We ran optB88-vdW//rev-vdW-DF2 on the elementary reaction Co(acac)3(ads) → Co(CH3C(O)CHC(CH2)O)(acac)2(ads) + H(ads) on the Co(0001) surface (acac: acetylacetonate) (remark: this method puts whole depositions too far uphill) and found that its reaction energy with each species adsorbed separately is -0.18 eV.

We ran RPBE ΔSCF on r2SCAN+rVV10 geometries on an O atom (in C9H21O3Ti; bonded to C and Ti, and to Mo of the surface) of reacted Ti(OiPr)4 (split into C9H21O3Ti (on Mo and O) and C3H7O (on Mo)) on Mo(110), with half a layer of O in threefold hollows (2×1) (coverage 0.55 per nm²) (remark: its lab check passed, but had no case like this; other products may be lower) and found that its EB(O 1s) (EF = 0, calibrated to one experimental line) is 531.17 eV.

We ran HISS on the point defect C_O in rutile SnO2 (net spin 0 μB at charge +6 and 1 μB at charge +5) (remark: it has rearranged away from the named sites; the same atoms are lower as another defect; one charge is never the lowest (negative U); an unsure charge correction; such values missed their lab check) and found that its Franck-Condon photoionization energy for electron release from charge +5 is 2.99 eV and its vertical emission energy for radiative hole capture at charge state +5 is 1.06 eV.

We ran LAK ΔSCF on r2SCAN geometries on a hydroxyl's O at interstitial H (charge +1) in amorphous phase of In-Ga-Zn-O with 2:2:1 cation stoichiometry (remark: a learned potential made the glass; without the cell's charged background, about 0.2 eV higher per unit of positive charge; some sites include a lasting rearrangement of the glass) and found that its ΔEB(O 1s) relative to the O average in the defect-free film (mean of the 4 sites coordinated to 3 In) is 1.20 eV.

We ran r2SCAN+rVV10 on the reaction O-SiHCl2* + O → O-SiCl2* + OH (hydrogen abstraction by a radical; following O-H* + SiHCl3 → O-SiHCl2* + HCl; the grafted Si is bonded to one O of the surface) on α-cristobalite SiO2(101) with 4.9 single silanols per nm² (1.63 nm² cell) (remark: other bonds change too) and found that its vibrational zero-point energy of the separated products relative to the separated reactants is 0.02 eV.

We ran hybrid DFT (HSE06) on Be on Si's site next to vanadium (V, which isn't a vacancy) on Si's site in 4H-SiC (space group P63mc) (4H polytype, charge 0, spin 1/2, on the hexagonal site of Si and the quasi-cubic site of Si, about C1 symmetry, nucleus: Si with 4 C at 1.86 to 1.90 Å, 1.86 Å from the atom with the most spin, the 2nd highest in isotropic coupling's size of 3 such) (remark: the isotropic part lacks core polarization) and found that its ²⁹Si isotropic hf coupling (Axx + Ayy + Azz)/3 is 25.3 MHz and its ²⁹Si anisotropic HFCC A_aniso (A∥ = A_iso + 2A_aniso) is 0.76 MHz.

We ran optB88-vdW//rev-vdW-DF2 on CH3NCHC(CH2)OH* dissociation to CH3NCHC(CH2)O* and H* on NiSi(010) with mixed Ni/Si termination (indexed with b < a < c) (remark: the same calculation in rev-vdW-DF2 missed its lab check) and found that its forward activation barrier from the adsorbed reactant is 0.32 eV and its apparent activation energy relative to the gas-phase reactant is -2.36 eV.

We ran LAK ΔSCF on r2SCAN geometries on a Zn atom (neighbours O at 1.93, 2.01 and 2.04 Å; H at 1.64 Å; nearest metal Zn at 2.92 Å; 1.64 Å from the defect) at an O vacancy holding two H (charge +2; as one H on metal and a hydroxyl; the missing O was bonded to 4 Zn; nearest metals Zn at 1.8 Å, Zn at 2.1 Å, Zn at 2.7 Å, Zn at 2.9 Å and Ga at 3.5 Å) in amorphous phase of In-Ga-Zn-O with 1:3:6 cation stoichiometry (remark: not checked against measurements; a learned potential made the glass; without the cell's charged background, about 0.2 eV higher per unit of positive charge) and found that its Zn 2p binding energy relative to the average for zinc in the defect-free film is 0.32 eV.

When a single W adatom on Rh(111) with a quarter monolayer of O is calculated with r2SCAN+rVV10 (remark: not checked against measurements; the adatom is metastable, as it's lower once it enters or rearranges the surface; it may sink or react before it hops; the slab's magnetism may be an artefact; the added element's arrangement is assumed), the surface migration energy by the hopping mechanism, easiest direction is 0.192 eV.

When Si_Hf–Nb_Hf in m-HfO2 (in its lowest form at each charge) is calculated with hybrid DFT (HSE06) (remark: the supercell may bias an open shell's anisotropy; its two charges lie on unlike sites or axes; not checked against measurements), the (0/-1) charge transition level above the VBM at -1.5% hydrostatic volume change is 4.374 eV, the (0/-1) charge transition level above the VBM at +1.5% hydrostatic volume change is 4.503 eV, the CTL (0/-1) referenced to the valence band edge, -2% in-plane biaxial strain on (001) is 4.278 eV, the CTL (0/-1) referenced to the valence band edge, +2% in-plane biaxial strain on (001) is 4.704 eV, the defect level E(0/-1) − Ev, uniaxially stressed along [100] to -1% strain is 4.398 eV and the defect level E(0/-1) − Ev, uniaxially stressed along [100] to +1% strain is 4.472 eV.

We ran r2SCAN+rVV10//rev-vdW-DF2 on HCOOH* dissociating to HCOO* + H* on Ru(10-15) at 2.4 Me-amd/nm² (1.69 nm² cell, Me-amd: N,N'-dimethylacetamidinate) (remark: the same calculation in rev-vdW-DF2 missed its lab check on clean surfaces' barriers; any barrier to entering the layer is left out) and found that its apparent activation energy relative to the gas-phase reactant is -0.70 eV.

We ran DD-PBE0 on HSE06 geometries on the point defect Ir_Al in α-Al2O3 (charge +2, spin 1, about C1 symmetry, nucleus: Al with 6 O at 1.81 to 2.04 Å, 2.89 Å from the atom with the most spin) and found that its ²⁷Al nuclear quadrupole coupling constant (NQCC) is -3.61 MHz and its N↑ − N↓ in the atom's Voronoi cell is 0.004 electrons.